DFT results

Task: estimate the GGA-PBEsol result for cubic Pd3In in Pm-3m.
Answer: density of states N(E) averaged over approximately E_F ± 0.4 eV 0.757 states/eV per atom

Task: estimate the HISS result for rhombohedral Ti2PdCu2Zn2 in R-3m.
Answer: density of states N(E) averaged over approximately E_F ± 0.4 eV 0.338 states/eV per atom, spin polarization around the Fermi energy -5.45 % and largest local spin magnetic moment μ_spin 0.571 Bohr magnetons

Task: estimate the HSE06 result for Tl_In (site 3 of 4) in monoclinic PtIn5 in C2/m (1 of 20 replaced) (remark: doubtful).
Answer: density of states N(E) averaged over approximately E_F ± 0.4 eV 0.206 states/eV per atom

Q: What does GGA-PBEsol give for V_Ag× (next to 4 Ag, 5 Ba and 1 Ga) in triclinic Ba3Ag8Ga3 in P-1 (28-site supercell)?
A: The density of states N(E) averaged over approximately E_F ± 0.4 eV is 0.487 states/eV per atom.

Task: estimate the HSE06 result for Pt_Au in rhombohedral Ca4AuAg2In in R-3m (1 of 4 replaced).
Answer: density of states N(E) averaged over approximately E_F ± 0.4 eV 0.456 states/eV per atom

Q: What does GGA-PBEsol give for trigonal Cs2NaVI6 in P-3m1?
A: The density of states N(E) averaged over approximately E_F ± 0.4 eV is 0.408 states/eV per atom, the spin polarization around the Fermi energy is 98.48 % and the largest local spin magnetic moment μ_spin is 1.996 Bohr magnetons.

Q: What does r2SCAN+SOC give for triclinic Hf2ScNb5C8 in P1 (pair in the close arrangement)?
A: The density of states N(E) averaged over approximately E_F ± 0.4 eV is 0.281 states/eV per atom.

Q: What does HSE06 give for CoNi2Sb in P4/mmm?
A: The density of states N(E) averaged over approximately E_F ± 0.4 eV is 0.510 states/eV per atom.

Task: estimate the HISS result for Nb_Ta in orthorhombic TaIr2 in Pnma (1 of 8 replaced).
Answer: density of states N(E) averaged over approximately E_F ± 0.4 eV 0.300 states/eV per atom

Task: estimate the optB86b-vdW result for Al_Ge (site 1 of 11) in monoclinic SnGe11 in Pm (1 of 44 replaced).
Answer: density of states N(E) averaged over approximately E_F ± 0.4 eV 0.114 states/eV per atom

Q: What does HSE06 give for orthorhombic TiMoAg3Al3 in Pmmm?
A: The density of states N(E) averaged over approximately E_F ± 0.4 eV is 0.512 states/eV per atom.

Task: estimate the GGA-PBEsol result for V4Co4Ni in I4/mmm.
Answer: density of states N(E) averaged over approximately E_F ± 0.4 eV 1.170 states/eV per atom and mixing enthalpy with respect to I4/mmm V4Co5 and I4/mmm V4Ni5 6.514 meV atom⁻¹

Q: What does GGA-PBEsol give for Al_Co× (next to 4 Al, 4 Co, 2 Ni and 2 Rh) in orthorhombic RhCo6Ni2Al3 in Fmmm (36-site supercell) (remark: doubtful: it relaxed to a cell whose proportions differ from the given one's by over 8%)?
A: The density of states N(E) averaged over approximately E_F ± 0.4 eV is 1.133 states/eV per atom, the spin polarization around the Fermi energy is -47.04 %, the net magnetic moment of the simulation cell (spin only) is 23.18 Bohr magnetons and the largest local spin magnetic moment μ_spin is 1.333 Bohr magnetons.

Q: What does rMS-RPBEl give for orthorhombic Sr5MgZn2 in Fmmm?
A: The density of states N(E) averaged over approximately E_F ± 0.4 eV is 1.091 states/eV per atom.

Task: estimate the r2SCAN-L result for B_Te in NiAs-type ScTe (5.56% B substitution).
Answer: density of states N(E) averaged over approximately E_F ± 0.4 eV 0.749 states/eV per atom

Q: What does AM05 give for trigonal ZrTi2N3 in P-3m1?
A: The density of states N(E) averaged over approximately E_F ± 0.4 eV is 0.379 states/eV per atom.

Q: What does GGA-PBEsol give for a neutral Ni vacancy in Ti4MoNi in P4/mmm (24-atom cell)?
A: The density of states N(E) averaged over approximately E_F ± 0.4 eV is 1.440 states/eV per atom.

Task: estimate the HSE06 result for F_i× in rhombohedral SrRhF6 in R-3m (24-site supercell).
Answer: density of states N(E) averaged over approximately E_F ± 0.4 eV 0.000 states/eV per atom, net magnetic moment of the simulation cell (spin only) 2 Bohr magnetons and largest local spin magnetic moment μ_spin 0.669 Bohr magnetons

Q: What does GGA-PBEsol give for Sc3Au3Zn2Sn in Amm2?
A: The density of states N(E) averaged over approximately E_F ± 0.4 eV is 0.460 states/eV per atom.

Q: What does HSE06 give for monoclinic Cu10Sn5Te13I2 in Cm (middle impurity pair) (remark: doubtful: the average over energy may be far from the value at the Fermi level itself, and can even change the other way)?
A: The density of states N(E) averaged over approximately E_F ± 0.4 eV is 0.045 states/eV per atom.

Q: What does HSE06 give for Co_Ni in tetragonal LaSc2Ni in P4/mmm (1 of 8 replaced)?
A: The density of states N(E) averaged over approximately E_F ± 0.4 eV is 0.837 states/eV per atom.

Q: What does r2SCAN+rVV10+SOC give for Si_Ge in tetragonal Ni2ZrGe2 in I4/mmm (1 of 10 replaced)?
A: The density of states N(E) averaged over approximately E_F ± 0.4 eV is 0.621 states/eV per atom.

Task: estimate the AM05 result for Sc substituting for La in Rb2LaOsO6 in Fm-3m (1 in 4).
Answer: density of states N(E) averaged over approximately E_F ± 0.4 eV 0.444 states/eV per atom

Task: estimate the HSE03 result for W_Hf (13-fold site) in tetragonal Hf3TaRu2 in P4/mmm (1 of 12 replaced).
Answer: density of states N(E) averaged over approximately E_F ± 0.4 eV 0.492 states/eV per atom

Task: estimate the r²SCAN result for CaRh3GaGe in P-6m2.
Answer: density of states N(E) averaged over approximately E_F ± 0.4 eV 0.460 states/eV per atom

Q: What does r2SCAN+SOC give for Zn_Pt (site 1 of 2) in tetragonal V5RhPt4 in P4/mmm (25% Zn substitution)?
A: The density of states N(E) averaged over approximately E_F ± 0.4 eV is 0.787 states/eV per atom.

Q: What does HSE06 give for tetragonal CaMg8Rh4 in I4/mmm (remark: doubtful: the average over energy may be far from the value at the Fermi level itself, and can even change the other way)?
A: The density of states N(E) averaged over approximately E_F ± 0.4 eV is 0.307 states/eV per atom.

Task: estimate the GGA-PBEsol result for triclinic Sn6Sb2TeSe3 in P-1.
Answer: density of states N(E) averaged over approximately E_F ± 0.4 eV 0.482 states/eV per atom

Task: estimate the r²SCAN result for Bi_Se (site 2 of 3) in a sheet of NiTa2Se6 (1 of 18 replaced).
Answer: density of states N(E) averaged over approximately E_F ± 0.4 eV 0.229 states/eV per atom

Task: estimate the r²SCAN result for Sb_Si in CsCl-type RuSi in Pm-3m (1 of 16 replaced) (remark: doubtful: the average over energy may be far from the value at the Fermi level itself, and can even change the other way).
Answer: density of states N(E) averaged over approximately E_F ± 0.4 eV 0.224 states/eV per atom

Q: What does r2SCAN+SOC give for V_Rh× in tetragonal ScRhAu2 in P4/mmm (32-site supercell)?
A: The density of states N(E) averaged over approximately E_F ± 0.4 eV is 0.340 states/eV per atom.

Task: estimate the r²SCAN result for Y5Pd2Ag in Fmmm.
Answer: density of states N(E) averaged over approximately E_F ± 0.4 eV 1.014 states/eV per atom